DFT results

hexagonal Ni2P
functional: r2SCAN, intrinsic part, bands filled at 300 K
r2SCAN spin Hall conductivity with spin polarization parallel to the spin current: 25 ħ/e S/cm
spin Hall conductivity (r2SCAN): 276 ħ/e S/cm

rutile GeO2 (P42/mnm, No. 136)
functional: HSE06 hybrid DFT
net spin moment: 0.00 μ_B/atom